First-principles data

Li2AgHF2 (space group No. 164), (0001) in-plane biaxial strain of +1.5% by PET-MAD-S 1.6 (machine-learned potential) → atomic volume 10.3 Å³ per atom
NbRu2IrO8 (space group Imm2) by PBEsol → atomic volume 10.8 Å³ per atom